Calculated properties

Within r2SCAN meta-GGA, AgZnAl2 in #10 is found to have a DOS(E_F) of 0.29 per eV per atom. Within r2SCAN meta-GGA, Ba2Mg6CuZn in #225 is found to have a DOS(E_F) of 0.32 per eV per atom.